Compound; Method; Remark; Enthalpy change at 298 K from the separated reactants to the singlet activated complex of step 2 of 2 [kJ mol⁻¹]
gas-phase ligand-exchange reaction RuOF4 + AlI3 → RuOF3I + AlFI2; PW6B95-D3(BJ)//ωB97X-D3(BJ); not checked against measurements; -130.4
the gas-phase addition Nb((CH3)3CN)(N(CH3)2)3 + BH3 → NbH(BH2NC(CH3)3)(N(CH3)2)3; ωB97M-V//ωB97X-D3(BJ); "not checked against measurements; part of the path wasn't followed, so the barrier may be higher; a lower saddle may exist"; -88.2